Computed values

Within PBEsol+DMFT, CuAl2-type Ta₂Ni (space group I4/mcm) is found to have a maximum dynamically screened moment of a d shell in the paramagnetic state of 0.028 μB and a largest instantaneous d-shell magnetic moment of 1.083 μB.

Y3Zn2Al3 (space group Cmcm) was studied in MACE-MPA-0 (machine-learned potential), where its G_VRH equals 40.39 GPa, its E_VRH equals 98.81 GPa, its ν_VRH equals 0.223, its longitudinal wave velocity of the polycrystalline aggregate equals 5.009 km s⁻¹, its speed of sound (shear waves, polycrystal) equals 2.990 km s⁻¹ and its θ_D from elastic constants equals 351.7 K.

Within DFT (PBEsol), cubic Hf3N4 (space group I-43d) is found to have an a-axis lattice constant of 6.651 Å. Experiment gives it a = 6.701 Å (Th3P4 type).

Substitutional Li on the Pt site (Li_Pt) in Cu3Au-type TiPt₃ (site fraction 1/24) was studied in DFT (r2SCAN), where its substitution energy E_sub equals 0.5 eV.

A neutral La interstitial in La6Al2O (space group Fm-3m) (36-atom cell, from the pure elements) was studied in MACE-MPA-0 (machine-learned potential), where its formation enthalpy equals 1.4 eV.

A neutral Ti vacancy defect (Va_Ti) in TiV₃ (space group Fm3̄m) (32-atom cell, V-rich growth conditions) was studied in hybrid DFT (HSE06) (remark: doubtful: it includes the strain energy of another functional's geometry), where its formation enthalpy equals 1.6 eV.

Substitutional Zn on the Nb site (Zn_Nb) in cubic perovskite BaNbO₃ (space group Pm3̄m) (site fraction 1/8) was studied in PBEsol+DMFT, where its maximum dynamically screened moment of a d shell in the paramagnetic state equals 0.273 μB and its largest instantaneous d-shell magnetic moment equals 1.461 μB.

U₃FePt₂Ga₃ (space group P6̄) was studied in DFT (r2SCAN) (remark: doubtful), where its density of states N(E) averaged over approximately E_F ± 0.4 eV equals 0.988 states/eV per atom, its DOS spin polarization near E_F equals 52.59 %, its highest spin magnetic moment among all atomic sites equals 2.320 μB and its energy relative to the composition-weighted average of UPtGa and UFeGa in their P6̄2m forms equals -16.02 meV per atom.

Within DFT (PBEsol), a neutral P-on-Ru antisite in CeRu4P12 (space group Im-3) (34-atom cell, from the pure elements) is found to have a formation enthalpy of 3.9 eV.

a MoPd₃(112̄0) slab (space group R3̄m) (8.2 Å thick film) was studied in DFT (r2SCAN), where its calculated E_g equals 0.0 eV.

Within DFT (r2SCAN), substitutional Ru on the Rh site (Ru_Rh) in HfRh₂Ga (space group I4/mmm) (site fraction 1/16) is found to have a density of states N(E) averaged over approximately E_F ± 0.4 eV of 0.266 states/eV per atom.

Within DFT (r2SCAN), a MgYCuP₂(112̄0) slab (space group P3m1) (12.0 Å thick film) is found to have a surface formation energy of 1.1 J m⁻².